Cl:Si(001)-2×1, band of the antisymmetric Si-Cl stretch of Cl bonded to Si (2 modes per cell) at the reacting site after the step SiCl2(g) + Cl* → SiCl3* (at a surface Si atom), 2.4 nm² surface cell
functional: PBEsol
remark: not checked against measurements; the product may have lower forms; rough, from few k-points
infrared intensity (per cell, summed over both in-plane directions): 220 km/mol

α-cristobalite SiO2(101) with 4.9 single silanols per nm², band of the antisymmetric Si-O stretch of O bonded to two Si (one mode per cell) at the reacting site after the step O-SiH2I* + H2O → O-SiH2(OH)* + HI (earlier: SiH2I2 binds at O-H and loses I as HI), 1.6 nm² cell
functional: rev-vdW-DF2
remark: not checked against measurements; the product may have lower forms
infrared intensity (per cell, field normal to the surface): 270 km/mol